Calculations on monoclinic NbFeNiAs (space group #4) with r2SCAN+rVV10 yield a mass density of 8.64 g/cm3, an energy relative to competing phases of 188 meV/atom, an atomization energy per atom of 5.20 eV/atom and a DOS at EF of 0.45 per eV per atom.
Calculations on monoclinic Ta2MoO7 (space group #15) with r2SCAN+U+rVV10 yield a mass density of 8.06 g/cm3 and an energy relative to competing phases of 14 meV/atom.
With r²SCAN, we obtain for tetragonal Cu2TaO4 (space group #141) a mass density of 6.98 g/cm3, an energy relative to competing phases of 172 meV/atom, an atomization energy per atom of 5.58 eV/atom and a DOS at EF of 0.42 per eV per atom.
With r2SCAN+rVV10, we obtain for monoclinic InSbO3 (space group #5) a mass density of 6.64 g/cm3, an energy relative to competing phases of 51 meV/atom and an atomization energy per atom of 4.43 eV/atom.
Calculations on GdNi3O6 (space group C2/m) with r2SCAN+U yield a mass density of 6.15 g/cm3 and an energy relative to competing phases of 94 meV/atom.
With r2SCAN+rVV10, we obtain for orthorhombic YCuTeS (space group #62) a mass density of 5.37 g/cm3, an energy relative to competing phases of 52 meV/atom and an atomization energy per atom of 4.85 eV/atom.
With r2SCAN+U, we obtain for monoclinic Mn3SiO8 (space group #10) a mass density of 5.01 g/cm3 and an energy relative to competing phases of 52 meV/atom.
With r²SCAN, we obtain for tetragonal Al2N (space group #141) a mass density of 2.68 g/cm3, an energy relative to competing phases of 347 meV/atom, an atomization energy per atom of 4.73 eV/atom and a DOS at EF of 0.18 per eV per atom.
With r2SCAN+U, we obtain for cubic ZnCoFe4O8 (space group #216) a mass density of 5.23 g/cm3 and an energy relative to competing phases of 6 meV/atom.
With r²SCAN, we obtain for tetragonal Sr2NiN2 (space group #139) a mass density of 4.79 g/cm3, an energy relative to competing phases of -65 meV/atom and an atomization energy per atom of 4.29 eV/atom.
Calculations on Ni2Pd3 (space group P4/nmm) with r²SCAN yield a mass density of 10.95 g/cm3, an energy relative to competing phases of 47 meV/atom, an atomization energy per atom of 4.29 eV/atom and a DOS at EF of 1.21 per eV per atom.
With r²SCAN, we obtain for monoclinic TaCrC (space group #8) a mass density of 10.66 g/cm3, an energy relative to competing phases of 197 meV/atom, an atomization energy per atom of 6.61 eV/atom and a DOS at EF of 0.32 per eV per atom.
With r²SCAN, we obtain for rhombohedral Li3NbO3 (space group #148) a mass density of 4.08 g/cm3, an energy relative to competing phases of 166 meV/atom and an atomization energy per atom of 4.99 eV/atom.
Calculations on monoclinic NaSrCd2GeBi (space group #11) with r²SCAN yield a mass density of 6.34 g/cm3, an energy relative to competing phases of 35 meV/atom, an atomization energy per atom of 2.32 eV/atom and a DOS at EF of 0.03 per eV per atom.
With r²SCAN, we obtain for orthorhombic LuMoO3 (space group #63) a mass density of 8.49 g/cm3, an energy relative to competing phases of 147 meV/atom and an atomization energy per atom of 6.45 eV/atom.
Calculations on triclinic AlRuO3 (space group #2) (treated as non-magnetic) with r²SCAN yield a mass density of 6.10 g/cm3 and an atomization energy per atom of 5.71 eV/atom.
Calculations on monoclinic GeSb2Se6 (space group #15) with r2SCAN+rVV10 yield a mass density of 4.96 g/cm3, an energy relative to competing phases of 16 meV/atom and an atomization energy per atom of 3.12 eV/atom.
With r2SCAN+rVV10, we obtain for orthorhombic ZrNbTe5 (space group #63) (treated as non-magnetic) a mass density of 6.41 g/cm3, an atomization energy per atom of 4.28 eV/atom and a DOS at EF of 0.258 per eV per atom.
Calculations on Ge3N4 (space group P21/c) with r²SCAN yield a mass density of 6.30 g/cm3 and an atomization energy per atom of 4.34 eV/atom. In experiments on Ge3N4 (phase not stated), the density is 5.25 g/cm³ (300 K).
Calculations on triclinic Bi5Mn7O18 (space group #2) with r²SCAN yield a mass density of 7.44 g/cm3, an energy relative to competing phases of 90 meV/atom and an atomization energy per atom of 4.53 eV/atom.
With r²SCAN, we obtain for hexagonal VMo3S8 (space group #187) a mass density of 4.36 g/cm3, an energy relative to competing phases of 4 meV/atom, an atomization energy per atom of 4.76 eV/atom and a DOS at EF of 0.06 per eV per atom.
Calculations on monoclinic MoCo3Ni3 (space group #11) with r²SCAN yield a mass density of 9.52 g/cm3, an energy relative to competing phases of 34 meV/atom, an atomization energy per atom of 4.82 eV/atom and a DOS at EF of 0.71 per eV per atom.
Calculations on rhombohedral Al7C (space group #148) with r²SCAN yield a mass density of 2.81 g/cm3, an energy relative to competing phases of 129 meV/atom, an atomization energy per atom of 4.03 eV/atom and a DOS at EF of 0.29 per eV per atom.
With r²SCAN, we obtain for rhombohedral Ni3CuAl3Si5 (space group #160) a mass density of 4.66 g/cm3, an energy relative to competing phases of 17 meV/atom, an atomization energy per atom of 4.73 eV/atom and a DOS at EF of 0.20 per eV per atom.
Calculations on monoclinic Ag3Sn6As (space group #11) with r²SCAN yield a mass density of 6.33 g/cm3, an energy relative to competing phases of 60 meV/atom, an atomization energy per atom of 3.06 eV/atom and a DOS at EF of 0.19 per eV per atom.
With r2SCAN+rVV10, we obtain for orthorhombic TbTiVN4 (space group #33) a mass density of 5.74 g/cm3 and an energy relative to competing phases of 24 meV/atom.
Calculations on triclinic YRhB2O6 (space group #2) with r²SCAN yield a mass density of 5.24 g/cm3, an energy relative to competing phases of 102 meV/atom and an atomization energy per atom of 6.36 eV/atom.
Calculations on monoclinic Li9Al13Cr6O30 (space group #10) with r2SCAN+U yield a mass density of 3.78 g/cm3.
With r2SCAN+rVV10, we obtain for cubic AgAt (space group #216) a mass density of 7.03 g/cm3.
Calculations on monoclinic Li2Cu2O3 (space group #15) with r²SCAN yield a mass density of 4.54 g/cm3, an energy relative to competing phases of 83 meV/atom and an atomization energy per atom of 4.03 eV/atom.
Calculations on tetragonal Sr4GeTe2 (space group #122) with r2SCAN+rVV10 yield a mass density of 4.75 g/cm3, an energy relative to competing phases of 39 meV/atom and an atomization energy per atom of 3.82 eV/atom.
Calculations on Pb3Sb2 (space group R-3m) (no spin) with r2SCAN+rVV10 yield a mass density of 8.85 g/cm3, an atomization energy per atom of 3.02 eV/atom and a DOS at EF of 0.188 per eV per atom.